Computed values

Formula	Space group	Case	Theory	Remark	Ionization potential [eV]
scandium sesquisulfide (Sc2S3)	P-3m1, #164	two-dimensional crystal, 1L	rev-vdW-DF2	-	7.13
copper(II) tetracyanoborate (CuB2C8N8)	-	two-dimensional crystal	HSE06	-	10.74
Al4PAsSb2	P3m1, #156	(11-20) slab, 4.1 Å thick	LDA	-	5.67
SnW4S10	Cm, #8	two-dimensional crystal, 1L	HSE06+D3(BJ)	-	5.80
BeSrSbH	P3m1, #156	(11-20) slab, 12.6 Å thick	r2SCAN+D3(BJ)-ATM	-	4.37
NiWO4	P2/c	(110) surface, 7.1 Å film	HSE06	not the ground state	8.72
θ-aluminum oxide	C2/m, #12	(100) slab, 11.5 Å thick	PBEsol+D3(BJ)	-	6.93
Gd2S3-type scandia	Pnma, #62	(100) slab, 11.2 Å thick	mBEEF	-	7.02
CoAsS	Pca21	(010) surface, 11.0 Å film	HSEsol	-	5.56
HgAg2SiSe3Te	Cm, #8	(010) slab, 12.5 Å thick	HSE06	-	6.10
YZnPS	R-3m	sheet, 2 layers	HISS	-	7.12
InAuTe2	I-42m, #121	(001) slab, 20.7 Å thick	PBEsol	-	5.52